Computed values

| Compound | System | Theory | Remark | Result |
|---|---|---|---|---|
| clean ruthenium (0001) surface | reaction C2H5O* + H2O → EtOH + OH* at a full inhibitor layer of ethanol (bound by EtOH → C2H5O* + ½ H2; 5.7 per nm²), 1.57 nm² cell | rev-vdW-DF2//r²SCAN+rVV10 | r2SCAN+rVV10 missed its lab check on layers' densities and losses | ΔEr for forming the adsorbed products from the non-interacting reactants -0.30 eV; ΔE_rxn (separated reactants → separated products) 0.35 eV; ΔE_des (gaseous product) 0.65 eV |
| gas-phase dissociation W(OMe)⁺ → W⁺ + OCH3 | - | ωB97M-V//ωB97X-D3(BJ) | not checked against measurements | dissociation energy at 0 K 4.51 eV |
| C49 hafnium disilicide | r2SCAN structure, axes c < a < b | DFT (PBEsol) | - | a-axis ρ₀λ figure of merit in the constant-mean-free-path approximation 19.5 ×10⁻¹⁶ Ω m²; product of bulk resistivity and electron mean free path for current along b, with constant mean free path 37.2 ×10⁻¹⁶ Ω m²; ρ₀λ product along c (constant mean free path approximation) 16.3 ×10⁻¹⁶ Ω m²; ratio λ/⟨σ⟩ of mean free path to direction-averaged conductivity (constant λ) 21.5 ×10⁻¹⁶ Ω m² |
| Al(iPr-amd)I2 adsorbed on Al-terminated θ-CuAl2(001) | iPr-amd: N,N'-diisopropylacetamidinate | rev-vdW-DF2 | some starts fell apart, so it may be short-lived | max. C-C bond length (adsorbate) 1.53 angstrom; length of the longest Al-N bond within the adsorbed species 2.02 angstrom; length of the longest C-N bond within the adsorbed species 1.53 angstrom; length of the longest Al-I bond within the adsorbed species 2.88 angstrom |